Task: estimate the r2SCAN+rVV10 result for CsSnAsSe3 in R3m.
Answer: net spin moment 0.00 μB per atom

Task: estimate the r2SCAN result for AlCrO3 in R-3.
Answer: net spin moment 0.00 μB per atom

Q: What does r2SCAN+rVV10 give for LuYCu2Te4 in P2/m?
A: The net spin moment is 0.00 μB per atom.

Q: What does r2SCAN give for perovskite calcium hafnium sulfide?
A: The net spin moment is 0.00 μB per atom.